Within DFT (r2SCAN), Zr2PdSi2 [Immm, no. 71] (under 6 GPa) is found to have a longest Pd bond length in the first coordination shell of 2.410 Å and a ΔV/V0 of -3.408 %.